- hexagonal Mg7In4 (#187): r2SCAN ρ × λ (worst axis) 26.3 ×10⁻¹⁶ Ω m²
- monoclinic V2Ru3Ir3 (#6): r2SCAN ρ × λ (worst axis) 12.5 ×10⁻¹⁶ Ω m²
- hexagonal LaHfNi4Al2 (#187): r2SCAN ρ × λ (worst axis) 37.9 ×10⁻¹⁶ Ω m²
- Pt6GaSi (I-42m): r2SCAN ρ × λ (worst axis) 18.2 ×10⁻¹⁶ Ω m²
- monoclinic Zr4Nb2Ga3N3 (#15): r2SCAN ρ × λ (worst axis) 39.2 ×10⁻¹⁶ Ω m²
- tetragonal MoRh6In (#123): r2SCAN ρ × λ (worst axis) 17.9 ×10⁻¹⁶ Ω m²
- monoclinic Mg2Cu2Ge (#15): r2SCAN ρ × λ (worst axis) 25.3 ×10⁻¹⁶ Ω m²
- monoclinic Ti5Rh6In (#10): r2SCAN ρ × λ (worst axis) 41.1 ×10⁻¹⁶ Ω m²
- RuPtAl2 (P4/mmm): r2SCAN ρ × λ (worst axis) 21.3 ×10⁻¹⁶ Ω m²
- tetragonal Ti2Ta2Co (#139): r2SCAN ρ × λ (worst axis) 40.6 ×10⁻¹⁶ Ω m²
- tetragonal ThCoSiC (#129): r2SCAN ρ × λ (worst axis) 21.4 ×10⁻¹⁶ Ω m²
- YIr (Pnma): r2SCAN ρ × λ (worst axis) 117 ×10⁻¹⁶ Ω m²